Nb2Co2InBi (I-42d) | r2SCAN+rVV10 | density: 9.79 g/cm³ | energy above competing phases: 54 meV/atom | cohesive energy: 4.85 eV/atom
InSb₃O₆ (Ia-3, No. 206) | r2SCAN+rVV10 | density: 5.74 g/cm³ | energy above competing phases: 269 meV/atom | cohesive energy: 4.11 eV/atom
Sc₅MgOs₄ (P4/m, No. 83) | r2SCAN | density: 9.64 g/cm³ | energy above competing phases: 49 meV/atom | cohesive energy: 5.76 eV/atom | states at Fermi level: 0.55 per eV per atom
KCuO2 (P4/mbm) | r2SCAN+U | density: 4.01 g/cm³
Ca₃NdO₄ (R-3m, No. 166) | r2SCAN | density: 4.77 g/cm³ | energy above competing phases: 40 meV/atom | states at Fermi level: 0.12 per eV per atom
MgGaB6 (Cmce) | r2SCAN+rVV10 | density: 3.48 g/cm³ | energy above competing phases: 131 meV/atom | cohesive energy: 5.35 eV/atom
ThAu₂Sn (P6₃/mmc, No. 194) | r2SCAN | density: 13.22 g/cm³ | energy above competing phases: -33 meV/atom | cohesive energy: 4.73 eV/atom | states at Fermi level: 0.24 per eV per atom
CeVO3 (P21/m) | r2SCAN+U | density: 6.61 g/cm³ | energy above competing phases: -48 meV/atom | states at Fermi level: 0.72 per eV per atom; vs measured: CeVO3 (perovskite, Pnma): density 6.69 g/cm³ (from unit-cell volume)
BiCu2O4 (P2/m) | r2SCAN+U | density: 6.74 g/cm³ | energy above competing phases: 223 meV/atom
metaboric acid (R-3m, No. 166) | r2SCAN+U | density: 3.30 g/cm³; vs measured: HBO2 (metaborite, cubic, P-43n): density 2.489 g/cm³ (calculated from X-ray cell)
nickel tantalate (Pbcn, No. 60) | r2SCAN+U | density: 8.50 g/cm³ | energy above competing phases: -35 meV/atom
Ba₂RuO₅ (I4mm, No. 107) | r2SCAN | density: 5.43 g/cm³ | energy above competing phases: 106 meV/atom | cohesive energy: 5.13 eV/atom
Cu₄Mn₁₃Al₁₁Te₃₂ (P-4, No. 81) | r2SCAN | density: 4.84 g/cm³ | energy above competing phases: 27 meV/atom | cohesive energy: 3.34 eV/atom | states at Fermi level: 0.31 per eV per atom
SrScS₂ (R-3m, No. 166) | r2SCAN | density: 3.75 g/cm³ | energy above competing phases: 89 meV/atom | cohesive energy: 5.13 eV/atom | states at Fermi level: 0.45 per eV per atom
LaRu₂Sn₂ (P4/nmm, No. 129) | r2SCAN | density: 8.71 g/cm³ | energy above competing phases: 84 meV/atom | cohesive energy: 4.97 eV/atom | states at Fermi level: 0.70 per eV per atom
C15 LaOs₂ | r2SCAN | density: 14.98 g/cm³ | cohesive energy: 6.70 eV/atom | states at Fermi level: 1.07 per eV per atom
CuAlSi₂As₄ (P-42c, No. 112) | r2SCAN | density: 4.40 g/cm³ | energy above competing phases: 12 meV/atom | cohesive energy: 3.77 eV/atom
CuNi₄O₅ (P-1, No. 2) | r2SCAN+U+rVV10 | density: 6.88 g/cm³ | energy above competing phases: 29 meV/atom
zinc hexafluorostannate (R-3, No. 148) | r2SCAN | density: 4.66 g/cm³ | energy above competing phases: -78 meV/atom | cohesive energy: 3.94 eV/atom
Sc₅N₄H (I4/m, No. 87) | r2SCAN | density: 4.07 g/cm³ | energy above competing phases: 35 meV/atom | cohesive energy: 5.99 eV/atom | states at Fermi level: 0.25 per eV per atom
Sr₂CoO₂I₂ (I4/mmm, No. 139) | r2SCAN+U+rVV10 | density: 5.34 g/cm³ | energy above competing phases: -15 meV/atom
corundum-type Ti2O3 (R-3c) | r2SCANh | density: 4.59 g/cm³ | energy above competing phases: -10 meV/atom; vs measured: density 4486 kg/m³ (corundum, calculated density)
CsMgH₃ (R-3m, No. 166) | r2SCAN | density: 3.20 g/cm³ | energy above competing phases: -1 meV/atom | cohesive energy: 2.21 eV/atom
Bi₂O₃F (Pn-3m, No. 224) | r2SCAN+rVV10 | density: 9.41 g/cm³ | energy above competing phases: 221 meV/atom | cohesive energy: 3.79 eV/atom | states at Fermi level: 0.42 per eV per atom